Calculated properties

intermetallic Ta4NiRh in #97 / r2SCAN meta-GGA / small-sphere absorption in water over the 400–700 nm range: 12 μm²/μm³ / small-sphere absorption in water over the 700–1350 nm range: 3.4 μm²/μm³
intermetallic Hf2MoSn in #123 / r2SCAN meta-GGA / small-sphere absorption in water over the 400–700 nm range: 9.7 μm²/μm³ / small-sphere absorption in water over the 700–1350 nm range: 4.0 μm²/μm³
strontium aluminum silicide (Sr2Al2Si) in #12 / r2SCAN meta-GGA / small-sphere absorption in water over the 400–700 nm range: 17 μm²/μm³ / small-sphere absorption in water over the 700–1350 nm range: 6.8 μm²/μm³
Ti2Mo in C2/m / r2SCAN meta-GGA / small-sphere absorption in water over the 400–700 nm range: 11 μm²/μm³ / small-sphere absorption in water over the 700–1350 nm range: 4.3 μm²/μm³
magnesium palladium telluride (MgPd5Te) in #123 / r2SCAN meta-GGA / small-sphere absorption in water over the 400–700 nm range: 17 μm²/μm³ / small-sphere absorption in water over the 700–1350 nm range: 2.5 μm²/μm³
Au2AsP2 in C2/m / r2SCAN meta-GGA / small-sphere absorption in water over the 400–700 nm range: 9.3 μm²/μm³ / small-sphere absorption in water over the 700–1350 nm range: 1.9 μm²/μm³
Sc3Rh2Cu in P4/mmm / r2SCAN meta-GGA / small-sphere absorption in water over the 400–700 nm range: 24 μm²/μm³ / small-sphere absorption in water over the 700–1350 nm range: 6.0 μm²/μm³
intermetallic ScZn3 in #225 / r2SCAN meta-GGA / small-sphere absorption in water over the 400–700 nm range: 13 μm²/μm³ / small-sphere absorption in water over the 700–1350 nm range: 7.1 μm²/μm³
titanium palladium antimonide (Ti10PdSb5) in #97 / r2SCAN meta-GGA / small-sphere absorption in water over the 400–700 nm range: 16 μm²/μm³ / small-sphere absorption in water over the 700–1350 nm range: 6.0 μm²/μm³
Ca4InGa2 in R-3m / r2SCAN meta-GGA / small-sphere absorption in water over the 400–700 nm range: 26 μm²/μm³ / small-sphere absorption in water over the 700–1350 nm range: 5.3 μm²/μm³
scandium rhodium silicide (Sc2Rh3Si) in #166 / r2SCAN meta-GGA / small-sphere absorption in water over the 400–700 nm range: 14 μm²/μm³ / small-sphere absorption in water over the 700–1350 nm range: 3.3 μm²/μm³
ScAg5Zn2 in Amm2 / r2SCAN meta-GGA / small-sphere absorption in water over the 400–700 nm range: 18 μm²/μm³ / small-sphere absorption in water over the 700–1350 nm range: 4.3 μm²/μm³
intermetallic Rh2PdSn in #139 / r2SCAN meta-GGA / small-sphere absorption in water over the 400–700 nm range: 16 μm²/μm³ / small-sphere absorption in water over the 700–1350 nm range: 4.3 μm²/μm³
indium iridium oxide (In8IrO8) in #225 / r2SCAN meta-GGA / small-sphere absorption in water over the 400–700 nm range: 6.5 μm²/μm³ / small-sphere absorption in water over the 700–1350 nm range: 6.2 μm²/μm³
intermetallic LaPd2In2 in #11 / r2SCAN meta-GGA / small-sphere absorption in water over the 400–700 nm range: 26 μm²/μm³ / small-sphere absorption in water over the 700–1350 nm range: 5.5 μm²/μm³
Y2RhAuGa4 in Amm2 / r2SCAN meta-GGA / small-sphere absorption in water over the 400–700 nm range: 15 μm²/μm³ / small-sphere absorption in water over the 700–1350 nm range: 5.6 μm²/μm³
ScHf2CuAu2Zn3 in Amm2 / r2SCAN meta-GGA / small-sphere absorption in water over the 400–700 nm range: 17 μm²/μm³ / small-sphere absorption in water over the 700–1350 nm range: 4.5 μm²/μm³
calcium bismuth oxide (Ca5Bi3O12) in #189 / r2SCAN meta-GGA / small-sphere absorption in water over the 400–700 nm range: 1.7 μm²/μm³ / small-sphere absorption in water over the 700–1350 nm range: 2.6 μm²/μm³
intermetallic Cr2CoNi in #47 / r2SCAN meta-GGA / small-sphere absorption in water over the 400–700 nm range: 7.4 μm²/μm³ / small-sphere absorption in water over the 700–1350 nm range: 4.1 μm²/μm³
intermetallic Y2Al3 in #71 / r2SCAN meta-GGA / small-sphere absorption in water over the 400–700 nm range: 15 μm²/μm³ / small-sphere absorption in water over the 700–1350 nm range: 5.4 μm²/μm³
yttrium nickel zinc germanide (Y3NiZn3Ge2) in #189 / r2SCAN meta-GGA / small-sphere absorption in water over the 400–700 nm range: 13 μm²/μm³ / small-sphere absorption in water over the 700–1350 nm range: 4.6 μm²/μm³
Mg3CuAu12 in P4/mmm / r2SCAN meta-GGA / small-sphere absorption in water over the 400–700 nm range: 26 μm²/μm³ / small-sphere absorption in water over the 700–1350 nm range: 1.3 μm²/μm³
intermetallic SrCu4Au8 in #139 / r2SCAN meta-GGA / small-sphere absorption in water over the 400–700 nm range: 25 μm²/μm³ / small-sphere absorption in water over the 700–1350 nm range: 3.0 μm²/μm³
intermetallic Ca2CuIn3 in #8 / r2SCAN meta-GGA / small-sphere absorption in water over the 400–700 nm range: 18 μm²/μm³ / small-sphere absorption in water over the 700–1350 nm range: 5.1 μm²/μm³
YPtAgAu in F-43m / r2SCAN meta-GGA / small-sphere absorption in water over the 400–700 nm range: 28 μm²/μm³ / small-sphere absorption in water over the 700–1350 nm range: 2.5 μm²/μm³
TiBi in P63/mmc / r2SCAN meta-GGA / small-sphere absorption in water over the 400–700 nm range: 12 μm²/μm³ / small-sphere absorption in water over the 700–1350 nm range: 5.2 μm²/μm³
intermetallic CaYMgIn in #216 / r2SCAN meta-GGA / small-sphere absorption in water over the 400–700 nm range: 17 μm²/μm³ / small-sphere absorption in water over the 700–1350 nm range: 6.6 μm²/μm³
AgCu2AsTe4 in #121 / r²SCAN+rVV10 / small-sphere absorption in water over the 400–700 nm range: 15 μm²/μm³ / small-sphere absorption in water over the 700–1350 nm range: 7.3 μm²/μm³
LiAg5Cl8 in I-4 / r2SCAN meta-GGA / small-sphere absorption in water over the 400–700 nm range: 5.5 μm²/μm³ / small-sphere absorption in water over the 700–1350 nm range: 21 μm²/μm³
intermetallic La2PdPt3Al2 in #156 / r2SCAN meta-GGA / small-sphere absorption in water over the 400–700 nm range: 20 μm²/μm³ / small-sphere absorption in water over the 700–1350 nm range: 6.5 μm²/μm³
Y3Pd8Au in R3m / r2SCAN meta-GGA / small-sphere absorption in water over the 400–700 nm range: 15 μm²/μm³ / small-sphere absorption in water over the 700–1350 nm range: 5.3 μm²/μm³
Nb2RhSi2 in P4/mbm / r2SCAN meta-GGA / small-sphere absorption in water over the 400–700 nm range: 12 μm²/μm³ / small-sphere absorption in water over the 700–1350 nm range: 3.9 μm²/μm³